Simulation summary

We ran r2SCAN+rVV10 shifted to the HSE06 gap on Cl2CuRb (space group R-3m, no. 166) and found that its ordinary index no at 589 nm (E ⊥ c) is 1.49 and its nc(589 nm) is 1.57.